In₄BP₅ in Cm, (001) biaxial strain, ε = +2%; r2SCAN; hole mass (harmonic mean over directions): 0.167 m_e; energy relative to the unstrained cell: 6.888 meV/atom; mean in-plane stress, positive in tension: 2.490 GPa
LuGaO3 in C2/m; r2SCAN (remark: doubtful); hole mass (harmonic mean over directions): 1.652 m_e
WMoSSe₃ in P3m1, (0001) biaxial strain, ε = +3%; PBE+D3(BJ) (remark: doubtful: the gap is so narrow that the bands may be inverted); hole mass (harmonic mean over directions): 0.698 m_e
ScTaO4 in Pc, at 12 GPa; PBEsol; hole mass (harmonic mean over directions): 1.334 m_e
Na₃AsSe₃ in P2₁3, (001) biaxial strain, ε = +1.2%; PBEsol; hole mass (harmonic mean over directions): 2.134 m_e; energy relative to the unstrained cell: 0.407 meV/atom; mean in-plane stress, positive in tension: 0.389 GPa
ferroelectric LiNbO3 in R3c, +1.2% uniaxial strain along [0001]; PBE; hole mass (harmonic mean over directions): 1.981 m_e; energy relative to the unstrained cell: 0.785 meV/atom; uniaxial stress, positive in tension: 2.215 GPa
HfSSe in C2/m; r²SCAN+rVV10; hole mass (harmonic mean over directions): 0.282 m_e
Ba₂ScNbO₆ (barium scandium niobium oxide) in P4/mmm, (001) biaxial strain, ε = -3%; PBEsol (remark: doubtful); hole mass (harmonic mean over directions): 1.545 m_e